DFT results

The band of the bend of OH bonded to Si (mixed with the Si-O stretch of OH bonded to Si; motion of the slab's own bonds; 2 modes per cell) at the reacting site before the step O-H* + SiMe3Cl → O-SiMe2Cl* + CH4 on α-cristobalite SiO2(101) with 4.9 single silanols per nm² (1.6 nm² cell) was studied in r2SCAN+rVV10 (remark: such values missed their lab check in r2SCAN+rVV10), where its mean harmonic wavenumber weighted by IR intensity equals 983 1/cm.